First-principles data

crystal, symmetry, system, functional, N_unpaired (q = +2), N_unpaired (q = +1), N_unpaired (q = 0), N_unpaired (q = -1), N_unpaired (q = -2)
Ba2SrSeO6, No. 225, Va_Ba center, r2SCAN with HSE06 band edges, 2, 1, 0.00, 1, 0.00